Q: What does DFT (PBEsol) give for Hf2Ru2C3 (C2/m)?
A: The average DOS within approximately ±0.2 eV of the Fermi level is 0.506 states/eV per atom.

Q: What does hybrid DFT (HSE06) give for DyHO2 (P21/m) (on the lattice of SmHO2)?
A: The maximum atom-resolved spin moment is 4.941 Bohr magnetons.
As measured, unstrained DyHO2 (monoclinic, P21/m) has an ordered moment of 9.4 μB (for Dy, 4.2 K).